Formula  Space group  System  Method  Remark  Result
bare Ge(100), with buckled dimers (p(2×2))  -  O atom (bonded to O, and to Ge of the surface; one of 2 alike) of intact adsorbed O3, coverage 0.78 per nm²  r²SCAN ΔSCF on r²SCAN+rVV10 geometries  not checked against measurements; at best metastable, as a reacted form is lower; less sure, as electrons probably drifted into a level that the hole pulls down  O 1s core-level shift (CLS) from O bonded to O in the free O3 molecule -5.70 eV; O 1s final-state shift with respect to O bound to O in gas-phase O3 -3.68 eV
V substituting for Nb in amorphous Ni60Nb40  -  site-averaged  RPBE on r²SCAN geometries  the same calculation in r2SCAN missed its lab check; a learned potential made the glass; only 2 sites gave a value; sites were chosen for an easy hop of the host's atom  excess activation energy of vacancy-mediated hopping over Nb's own (hop barrier difference less vacancy binding) 0.04 eV
amorphous In-Ga oxide (In:Ga = 1:2)  -  O atom (neighbours Ga at 1.84 Å (which has 4 O), In at 2.10 Å (6 O), In at 2.16 Å (5 O); 2.51 Å from the defect) at interstitial H (charge -1; as H on metal; nearest metals In at 1.8 Å, In at 1.9 Å, Ga at 2.6 Å, Ga at 3.0 Å and Ga at 3.1 Å)  HSE06 on r²SCAN geometries  such values missed their lab check; a learned potential made the glass; usually not the lowest form at this charge; includes a lasting rearrangement of the glass  ¹⁷O quadrupolar coupling constant C_Q 5.33 MHz; η (EFG) 0.45
beta-Ga2O3  C2/m  Li on Ga's site, charge +1, spin 3/2, on the Ga site with 4 O at a mean 1.84 Å, about Cs symmetry, nucleus: O with 1 Li at 1.93 Å and 2 Ga at 2.03 Å, with the most spin  DFT-HSE06  the ground state is unsure  PAW-sphere p spin population of the atom 0.730 electrons
reaction Pt(CH3)2(CO)2* → Pt(CH2)(CH3)(CO)2* + H* on Si-terminated PtSi(011) (axes b < a < c) precovered with 17.7 Pt per nm²  -  simulation cell of 1.58 nm² in the surface plane  optB88-vdW//rev-vdW-DF2  the same calculation in rev-vdW-DF2 missed its lab check on clean surfaces' barriers; an adsorbed state may be short-lived; it may split as it lands; the surface itself rearranges; only an estimate, as no saddle converged  forward activation barrier from the adsorbed reactant 0.68 eV
gas-phase dissociative electron attachment e⁻ + Sb(NEtMe)2(OH) → Sb(NEtMe)2⁻ + OH  -  -  B2GP-PLYP-D3(BJ)//ωB97X-D3(BJ)  not checked against measurements  thermochemical threshold at 0 K 2.60 eV
wurtzite gallium(III) nitride  -  defect pair of a Mn dopant on a Ga site and a Ge dopant on a Ga site, charge 0, spin 5/2, about C1 symmetry, nucleus: Ga with 4 N at 1.90 to 1.96 Å, 3.18 Å from the atom with the most spin  r²SCAN on HSE06 geometries  the isotropic part lacks core polarization; in a test radical the isotropic part was over 25% off the all-electron value  isotropic hyperfine parameter a(⁶⁹Ga) 10.8 MHz; ⁶⁹Ga anisotropic hyperfine parameter b (A∥ = a + 2b) 0.57 MHz
gaseous Co(CO)2  -  name: dicarbonylcobalt  binary-encounter-Bethe (BEB) theory on G0W0 levels//ωB97X-D3(BJ)  not checked against measurements  Maxwellian-averaged ionization rate coefficient at an electron temperature of 2 eV 6.5e-16 m³/s; Maxwellian-averaged ionization rate coefficient at an electron temperature of 3 eV 3.4e-15 m³/s; Maxwellian-averaged ionization rate coefficient at an electron temperature of 5 eV 1.6e-14 m³/s; Maxwellian-averaged ionization rate coefficient at an electron temperature of 10 eV 7.1e-14 m³/s
reaction 1/2 [Cu(iPr-amd)]2(g) + 1/2 AlH3(N(CH3)3)(g) → Cu(s) + 1/2 AlH2(iPr-amd)(g) + 1/2 HiPr-amd(g) + 1/2 N(CH3)3(g)  -  HiPr-amd: N,N'-diisopropylacetamidine, iPr-amd: N,N'-diisopropylacetamidinate  ωB97M-V with measured sublimation enthalpies  this method missed its lab check  reaction enthalpy ΔH at T = 298 K -0.86 eV
SiHF2(SiH3) + S(O)2(OH)(OOH) → H2SO4 + SiF2(OH)(SiH3) (in water)  -  solutes in molecular (undissociated) form, 1 M in pure water, implicit solvation only  DLPNO-CCSD(T)/CBS//B3LYP-D4 plus ωB97M-V/SMD solvation  checked against only a few measurements  free energy of reaction ΔGr (T = 25 °C) -486.5 kJ/mol
(110) surface of aluminum, initially bare, with 1.1 bromine atoms added per square nanometer  -  recoil ejection of AlBr from the surface, T = 0 K, supercell area 0.90 nm², one trajectory following a 2.765 eV outward normal recoil of the whole AlBr species, with its Al atom 2.32 Å deeper than the topmost atom and 7 Al–Al bonds to the surface  r²SCAN molecular dynamics  -  strongest force attracting the AlBr species back towards the surface 1.36 eV/Å; Δz(AlBr) at peak force 1.04 Å; ejection angle from the surface normal as the AlBr clears the surface 1 degrees; lateral KE of the ejected AlBr as it comes clear 0.00 eV; internal kinetic energy of AlBr at the moment of escape 0.01 eV; instantaneous kinetic energy of the substrate atoms as the AlBr breaks clear 0.12 eV
monoclinic zirconium oxide  #14  defect pair of an O interstitial and a Ti dopant on a Zr site, charge 0, atom: Zr with 8 O at 2.08 to 2.29 Å, 2.2 Å from the defect  PBEsol ΔSCF on r²SCAN geometries  such values missed their lab check, which had only other elements  Zr 3d binding energy shift with respect to the pristine bulk 0.10 eV
SiCl4* scission to SiCl3* + Cl* on Si-terminated TaSi2 (10-12) precovered by 7.9 Cl nm⁻²  -  simulation cell of 1.53 nm² in the surface plane  harmonic transition-state theory on optB88-vdW//rev-vdW-DF2  the same calculation in rev-vdW-DF2 missed its lab check on clean surfaces' barriers; the surface itself rearranges; the layer rearranges into a lower form than its reference; the layer has a lower arrangement that the search missed; the barrier may be too high, as the path starts above the reactants' lowest state; counts from the reactant's rearranged layer; the top may be too high, as its layer is in a higher form than the reactant's; may include a further rebuilding of the surface; DFT didn't follow the whole path; may be too fast, as any rise to the separated fragments isn't counted  200 °C forward rate constant, log10(k/s⁻¹) -11.3; 300 °C forward rate constant, log10(k/s⁻¹) -7.3; 400 °C forward rate constant, log10(k/s⁻¹) -4.5
reaction AlI3* → AlI2* + I* on Al-terminated θ-CuAl2(001) precovered with 2.2 Me-amd per nm²  -  1.83 nm² cell, Me-amd: N,N'-dimethylacetamidinate  RPBE//rev-vdW-DF2  the layer has a lower arrangement that the search missed; the layer rearranges into a higher form than its reference, and a lower one may exist; the clean surface's value is doubtful; the clean surface's cell may differ in width  difference in gas-referenced transition-state energy between the covered and clean surfaces (covered − clean) 1.02 eV
cubic yttrium(III) oxide  #206  defect pair of a Zr dopant on an Y site and a Si dopant on an Y site, charge -2, C1 symmetry, local vibrational mode: the only one found about its light atoms, mainly a stretch of O-Si  HSE06 at r²SCAN's lattice  its lab check passed, but had no case like this  ω_harm 675 cm⁻¹
CH3CH2OH* → CH3CH2O* + H* on Mo(110) precovered with 2.9 (CH3)3CN/nm²  -  simulation cell of 1.75 nm² in the surface plane  RPBE//rev-vdW-DF2  the reactant is unbound in this method, so this means little  forward activation barrier from the adsorbed reactant 0.57 eV